First-principles data

At the PBEsol level, wurtzite GaN with Ca on 6.25% of the cation sites and compensating vacancies on 2.08% of the N sites (stress-free, one quasi-random Ga45Ca3N47 cell, uniform polarization reversal through the layered hexagonal structure) (remark: not checked against measurements) shows an energy barrier to polarisation reversal, ΔE_b of 382.1 meV per formula unit, an E_reversed − E_initial (dopants fixed in place) of 1.2 meV per formula unit and a switched charge density along c divided by two (P_s) of 125.7 μC/cm².
According to r²SCAN+rVV10, polar orthorhombic (Pca21) Hf0.5Zr0.5O2 with Sb on 12.5% of the cation sites and compensating vacancies on 3.12% of the O sites (stress-free, one quasi-random Hf14Zr14Sb4O62 cell, uniform polarization reversal with the polar and spacer layers swapping roles) (remark: not checked against measurements) has an energy barrier to polarisation reversal, ΔE_b of 47.0 meV per formula unit, an E_reversed − E_initial (dopants fixed in place) of 34.8 meV per formula unit and a switched charge density along c divided by two (P_s) of 39.6 μC/cm².